DFT results

When C7H7CuINO in P2_12_12_1, #19 is calculated with r²SCAN+rVV10, the electron effective mass along the a axis is 5.5 m0, the electron effective mass along b is 13 m0 and the electron effective mass along [001] is 34 m0.

When CuAu3Zn2 in Cmmm is calculated with DFT-r2SCAN, the enthalpy of formation is -0.2 eV/atom.

We ran r²SCAN shifted to the HSE06 gap on KInSe2O8 in R-3, #148 and found that its ordinary refractive index at 589 nm is 1.72 and its refractive index along the c axis at 589 nm is 1.73.

When AlGa2PdSc3Ge2 in Amm2, #38 is calculated with DFT-r2SCAN, the bulk modulus B is 105 GPa.